Li on Zn's site next to interstitial F in InGaZnO4 in P2/m (with its cations ordered, net spin 2 μB at charge 0 and 1 μB at charge -1) was studied in r2SCAN meta-GGA (remark: the same atoms are lower as another defect; other motions may carry the capture; the carrier moves to other atoms on the way, and a lower barrier may exist; from an extrapolated curve; such barriers missed their lab check, and real ones can be far lower), where its electron capture barrier from Marcus theory (initial charge state 0) equals 0.32 eV.
Within HISS, a nickel atom occupying a lanthanum lattice site in hexagonal La2O3 in #164 (net spin 4 μB at charge +1 and 3 μB at charge 0) (remark: the same atoms are lower as another defect; such barriers missed their lab check, and real ones can be far lower) is found to have an electron capture barrier from Marcus theory (initial charge state +1) of 2.47 eV.
An ordered monolayer of the alkyne C10H18 (R-C≡CH → RCC* + ½ H2, R = octyl) on bare Rh(111) (4.6 molecules per nm², 2 per cell) was studied in rev-vdW-DF2, where its no. of gauche bonds in tails equals 0 per cell, its avg. no. of bonds to substrate equals 5.5 per molecule and its average distance from the adsorbate's C to the surface Rh atoms it is bonded to equals 2.12 angstrom.
Within HSE06 hybrid DFT, a titanium atom occupying a hafnium lattice site next to a carbon atom occupying an oxygen lattice site in baddeleyite-type HfO2 (charge -1, spin 1/2, on the O site with 4 Hf at a mean 2.20 Å, about C1 symmetry, nucleus: Hf with 6 O at 2.03 to 2.28 Å and 1 C at 2.25 Å, 2.25 Å from the atom with the most spin) (remark: hardly checked against measurements for such a metal; this charge is never the stable one; the isotropic part lacks core polarization) is found to have an isotropic component of the ¹⁷⁷Hf hyperfine tensor of 30.1 MHz and a dipolar ¹⁷⁷Hf hyperfine coupling constant T (A∥ = a_iso + 2T) of 4.43 MHz.
An In atom (bonded to 5 O at 2.06 to 2.36 Å) in amorphous In2O3 (defect-free, quenched sample 6) was studied in HSE06 on r2SCAN geometries (remark: such values missed their lab check, which had only other elements; a learned potential made the glass), where its QCC C_Q for In-115 equals -320 MHz.
A silicon atom occupying a boron lattice site next to a beryllium atom occupying a boron lattice site in h-BN in #194 (at the measured lattice, charge 0, atom: N with 1 B at 1.40 Å, 1 Be at 1.56 Å and 1 Si at 1.62 Å, 1.6 Å from the defect) was studied in r2SCAN ΔSCF (remark: such values missed their lab check), where its N 1s XPS chemical shift relative to the defect-free host equals -1.39 eV, its N 1s initial-state CLS vs. defect-free bulk equals -1.35 eV and its screening contribution to the N 1s binding-energy shift with respect to the pristine crystal equals -0.04 eV.
An O atom (neighbours Ga at 1.88 Å (which has 5 O), Zn at 1.97 Å (4 O), Zn at 1.98 Å (3 O), Zn at 1.98 Å (3 O); 2.61 Å from the defect) at an O vacancy (charge 0; the missing O was bonded to 1 Ga and 2 Zn; nearest metals Ga at 1.5 Å, Zn at 1.5 Å, Zn at 2.1 Å, Ga at 3.2 Å and Zn at 3.4 Å) in amorphous oxide of Ga and Zn in the atomic ratio 1:2 was studied in r2SCAN ΔSCF (remark: not checked against measurements; a learned potential made the glass), where its ΔBE(O 1s) relative to the O mean in the defect-free film equals -0.03 eV.
Silicon at an interstitial site in MgAl2O4 spinel was studied in DD-RSH-CAM (remark: a lower state may be missing; the guest may have taken a host atom's site; the host's gap may be too wide; this method missed its lab check), where its (4+/2+) transition level above the valence band equals 5.83 eV and its (4+/2+) transition level below the conduction band equals 3.41 eV.